At the LDA+U level, a Gd dopant on a Ta site (Gd_{Ta}) (site 2 of 2) in 6R-TaSe2 [No. 160] (1 out of 8) shows a DOS near EF (about ±0.4 eV) of 0.516 states/eV per atom, a spin polarisation in the vicinity of the Fermi level of 3.12 %, a net magnetic moment of the simulation cell (spin only) of 7.238 Bohr magnetons and a highest spin moment of any atom of 6.913 Bohr magnetons.
According to GGA-PBEsol, a Hg dopant on an Al site (Hg_{Al}) in 211 MAX phase Nb2AlC (1 out of 8) has a DOS near EF (about ±0.4 eV) of 0.388 states/eV per atom.
According to GGA-PBEsol, a neutral W-on-Nb antisite (site 3 of 3) in a sheet of Nb3WSe8 (36-atom cell) has a DOS near EF (about ±0.4 eV) of 0.576 states/eV per atom.
According to HSE, Mn substituting for Fe in FeIrPt6 [C2/m] (1 in 4) has a DOS near EF (about ±0.4 eV) of 0.511 states/eV per atom, a spin polarisation in the vicinity of the Fermi level of 5.49 %, a net magnetic moment of the simulation cell (spin only) of 20.74 Bohr magnetons and a highest spin moment of any atom of 4.269 Bohr magnetons.
According to HSE12s, a La dopant on a U site (La_{U}) in UCu2Si2 [No. 139] (1 out of 5) has a DOS near EF (about ±0.4 eV) of 0.281 states/eV per atom, a spin polarisation in the vicinity of the Fermi level of 39.28 %, a net magnetic moment of the simulation cell (spin only) of 10.92 Bohr magnetons and a highest spin moment of any atom of 2.428 Bohr magnetons.
According to HISS, a Mg dopant on an Ag site (Mg_{Ag}) in NbAgIn2 [No. 123] (1 out of 8) has a DOS near EF (about ±0.4 eV) of 0.208 states/eV per atom.
According to LDA, Hf2TaNbO8 [Cmm2] has a DOS near EF (about ±0.4 eV) of 0.549 states/eV per atom.
According to r2SCAN+SOC, a Hf dopant on a Zr site (Hf_{Zr}) (14-fold site) in Zr3Sb4 [No. 139] (1 out of 15) has a DOS near EF (about ±0.4 eV) of 0.465 states/eV per atom.
According to GGA-PBEsol, SrNbIr [No. 129] has a DOS near EF (about ±0.4 eV) of 0.806 states/eV per atom.
According to r2SCAN+rVV10, neutral Co on the Ga site (Co_{Ga}) (8-fold site) in FeCo4Ga3 [No. 123] (32-atom simulation cell) has a DOS near EF (about ±0.4 eV) of 0.444 states/eV per atom, a spin polarisation in the vicinity of the Fermi level of -9.35 % and a highest spin moment of any atom of 3.036 Bohr magnetons.
At the vdW-DF level, Nb6WZn [No. 139] shows a DOS near EF (about ±0.4 eV) of 1.009 states/eV per atom.
At the r2SCAN+D3(BJ) level, Ga substituting for Sc in AlB2-type ScB2 [P6/mmm] (12.5% Ga) shows a DOS near EF (about ±0.4 eV) of 0.271 states/eV per atom.
At the r²SCAN level, a neutral vacant Y site (Va_{Y}) in Y2ZrInO [No. 123] (30-atom simulation cell) shows a DOS near EF (about ±0.4 eV) of 0.637 states/eV per atom.
In the lab, Fe0.5Ni0.5 (alloy, Fm-3m) shows an ordered moment of 2.54 μB (single crystal, for Fe, 300 K, disordered, neutron scattering). At the GGA-PBEsol level, tetrataenite (NiFe) shows a DOS near EF (about ±0.4 eV) of 0.833 states/eV per atom, a spin polarisation in the vicinity of the Fermi level of -20.90 % and a highest spin moment of any atom of 2.566 Bohr magnetons.
At the GGA-PBEsol level, a Pt dopant on an Ag site (Pt_{Ag}) in AuAgIn4 [No. 123] (1 out of 4) shows a DOS near EF (about ±0.4 eV) of 0.342 states/eV per atom.
According to HSEsol, a Ru dopant on an In site (Ru_{In}) in Ni3In [No. 221] (x_Ru = 25%) has a DOS near EF (about ±0.4 eV) of 0.248 states/eV per atom, a spin polarisation in the vicinity of the Fermi level of -7.47 %, a net magnetic moment of the simulation cell (spin only) of 9.803 Bohr magnetons and a highest spin moment of any atom of 2.087 Bohr magnetons.